[r²SCAN] Ga2O3 in the amorphous state, Ga atom (bonded to 5 O; 3.24 Å from the defect) at an O vacancy (charge +2; the missing O was bonded to 3 Ga; nearest metals Ga at 1.8 Å, Ga at 2.5 Å, Ga at 2.5 Å, Ga at 2.5 Å and Ga at 3.1 Å) (remark: not checked against measurements; a learned potential made the glass; includes a lasting rearrangement of the glass; without the cell's charged background, about 0.2 eV higher per unit of positive charge; with the core hole its sign may differ): Ga 1s binding energy shift in the initial-state approximation, relative to the Ga mean in the pristine film = 0.08 eV, initial-state chemical shift of the Ga 1s XPS binding energy from the same atom's defect-free value = 0.12 eV
[r²SCAN] amorphous ternary oxide containing gallium and zinc in a mole ratio of 1 to 1, Ga atom (bonded to 5 O; 3.48 Å from the defect) at interstitial H (charge -1; as H on metal; nearest metals Ga at 1.6 Å, Zn at 2.2 Å, Ga at 2.5 Å, Zn at 2.9 Å and Zn at 3.0 Å) (remark: not checked against measurements; a learned potential made the glass; usually not the lowest form at this charge; without the cell's charged background, about 0.2 eV higher per unit of positive charge; with the core hole its sign may differ): Ga 1s binding energy shift in the initial-state approximation, relative to the Ga mean in the pristine film = 0.17 eV, initial-state chemical shift of the Ga 1s XPS binding energy from the same atom's defect-free value = 0.09 eV